First-principles data

cubic SrTiO3 in Pm-3m, C on Sr's site by r²SCAN -> net atomic charge of C from Bader analysis, defect charge state +2 2.31 e, net atomic charge of C from Bader analysis, defect charge state 0 1.15 e
diamond-cubic Ge in Fd-3m, #227, C in an interstitial position (C(i)) by r²SCAN -> net atomic charge of C from Bader analysis, defect charge state +1 -1.30 e, net atomic charge of C from Bader analysis, defect charge state 0 -1.42 e, net atomic charge of C from Bader analysis, defect charge state -1 -1.31 e
c-BN, C in an interstitial position (C(i)) by r²SCAN -> net atomic charge of C from Bader analysis, defect charge state +2 0.36 e, net atomic charge of C from Bader analysis, defect charge state +1 -0.17 e, net atomic charge of C from Bader analysis, defect charge state 0 -0.46 e, net atomic charge of C from Bader analysis, defect charge state -1 -0.93 e, net atomic charge of C from Bader analysis, defect charge state -2 -1.50 e
an adatom of C on free-standing monolayer 1T-SnS2 by HSE06 (remark: the same atoms are lower as another defect; such sites, shapes and spins missed their lab check) -> net atomic charge of C from Bader analysis, charge state +1 -0.99 e, total spin magnetization for charge state 0 0.0 Bohr magnetons, distance from C to the nearest S atom, charge state q = 0 1.58 Å, perpendicular height of the C atom above the sheet's outermost atomic plane for q = 0 0.41 Å, net atomic charge of C from Bader analysis, charge state 0 -0.94 e, total spin magnetization for charge state -1 1 Bohr magnetons
ordered GeSe0.75S0.25 in P-1, #2, C substitutional on S (CS), ordered alloy by r2SCAN+rVV10 -> net atomic charge of C from Bader analysis, defect charge state 0 -1.30 e, net atomic charge of C from Bader analysis, defect charge state -2 -1.52 e
C on N's site in a stack of monoclinic HfO2(010) between TiN(001) electrodes with 3.7 more O per nm², in the electrode's outer plane at interface 1, at a site bonded to 5 Ti, 9.4×10¹³ per cm² by LAK (remark: one site in one model) -> charge state of the C atom by Bader charge partitioning -1.85 e
zinc-blende AlSb, C in an interstitial position (C(i)) by r2SCAN+rVV10 -> net atomic charge of C from Bader analysis, defect charge state +1 -1.86 e, net atomic charge of C from Bader analysis, defect charge state 0 -1.89 e, net atomic charge of C from Bader analysis, defect charge state -1 -2.48 e, net atomic charge of C from Bader analysis, defect charge state -2 -2.51 e
zinc-blende GaSb, C in an interstitial position (C(i)) by r2SCAN+rVV10 -> net atomic charge of C from Bader analysis, defect charge state +1 -1.25 e, net atomic charge of C from Bader analysis, defect charge state 0 -1.36 e, net atomic charge of C from Bader analysis, defect charge state -1 -1.37 e
wurtzite GaN in P63mc, interstitial C by r²SCAN -> net atomic charge of C from Bader analysis, defect charge state +4 1.59 e, net atomic charge of C from Bader analysis, defect charge state +2 0.70 e, net atomic charge of C from Bader analysis, defect charge state +1 0.25 e, net atomic charge of C from Bader analysis, defect charge state -1 -0.53 e
zinc-blende GaP in F-43m, #216, C in an interstitial position (C(i)) by r²SCAN (remark: this charge state isn't settled) -> net atomic charge of C from Bader analysis, defect charge state 0 -1.61 e